Calculated properties

Formula, Case, Functional, Remark, "Effective electron correlation energy, U_eff, of the defect in charge state 0 [eV]"
interstitial H near the interface of SiO2 on the polar faces of 4H-SiC (model 3), "5.0 Å into the 4H-SiC from interface 1, the Si face, (0001), of 4H-SiC against SiO2, bonded to 1 C + 1 Si at charge +1, bonded to 4 Si at charge -1", TASK, one site in one model; its depth differs with its charge; the same calculation in HSE06 missed its lab check, -1.76